Simulation summary

Task: estimate the PBEsol result for the (11-20) surface of Mg4InSb (space group R-3m) (7.1 Å film) (remark: doubtful).
Answer: density of states within about 0.2 eV of the Fermi energy 0.510 states/eV per atom

Q: What does r2SCAN give for the (100) surface of ZrTa4C5 (space group C2/m) (13.7 Å film)?
A: The density of states within about 0.2 eV of the Fermi energy is 0.303 states/eV per atom.

Task: estimate the WC result for a (001) film of MgFe2O3 (about 13 Å thick, with Ni for the outermost Fe).
Answer: density of states within about 0.2 eV of the Fermi energy 0.519 states/eV per atom, electron spin polarization in an energy window around EF -70.61 % and largest atomic spin magnetic moment 3.577 μB

Task: estimate the PBE result for the (10-10) surface of CaNi2Si (space group P63/mmc) (6.8 Å film).
Answer: density of states within about 0.2 eV of the Fermi energy 0.723 states/eV per atom

Q: What does r2SCAN+SOC give for the (11-20) surface of TaW2N3 (space group P-6m2) (7.3 Å film)?
A: The density of states within about 0.2 eV of the Fermi energy is 0.401 states/eV per atom.

Task: estimate the PBE result for the (100) surface of Ta2Nb3WC6 (space group C2/m) (9.4 Å film).
Answer: density of states within about 0.2 eV of the Fermi energy 0.387 states/eV per atom

Q: What does PBE give for CdP2Sn (space group R3m)?
A: The density of states within about 0.2 eV of the Fermi energy is 0.142 states/eV per atom.

Q: What does PBEsol give for the (001) surface of tetragonal Si2W (15.6 Å thick film)?
A: The density of states within about 0.2 eV of the Fermi energy is 0.381 states/eV per atom.

Task: estimate the PBE result for the (100) surface of Ir2Co (space group Immm) (5.3 Å film).
Answer: density of states within about 0.2 eV of the Fermi energy 1.423 states/eV per atom, electron spin polarization in an energy window around EF -14.37 % and largest atomic spin magnetic moment 1.691 μB

Q: What does PBE give for C3Nb4V2 (space group C2/m)?
A: The density of states within about 0.2 eV of the Fermi energy is 0.559 states/eV per atom.

Q: What does PBE give for a (11-20) thin film of HfZr (~10 Å thick) (remark: doubtful)?
A: The density of states within about 0.2 eV of the Fermi energy is 0.893 states/eV per atom.

Task: estimate the PBEsol result for the (100) surface of GePt2Si (space group Pmma) (7.5 Å thick film).
Answer: density of states within about 0.2 eV of the Fermi energy 0.282 states/eV per atom

Q: What does PBE+D3(BJ) give for VSe2 (space group P-3m1)?
A: The density of states within about 0.2 eV of the Fermi energy is 0.649 states/eV per atom, the Fermi velocity averaged over the Fermi surface is 3.304 10⁵ m/s, the electron spin polarization in an energy window around EF is -0.89 % and the largest atomic spin magnetic moment is 0.475 μB.

Q: What does PBE give for the (100) surface of Li2Mg (space group Cmcm) (12.2 Å thick film)?
A: The density of states within about 0.2 eV of the Fermi energy is 0.621 states/eV per atom.

Task: estimate the PBE result for the (110) surface of NiSiTa (space group F-43m) (7.9 Å thick film).
Answer: density of states within about 0.2 eV of the Fermi energy 0.412 states/eV per atom

Task: estimate the PBEsol result for CoRuSi2 (space group P4/mmm).
Answer: density of states within about 0.2 eV of the Fermi energy 0.459 states/eV per atom, GH 90.74 GPa, polycrystalline Young's modulus (Hill) 243.6 GPa, elastic stiffness coefficient c11 395.6 GPa, elastic stiffness coefficient c12 205.7 GPa and elastic stiffness coefficient c13 168.2 GPa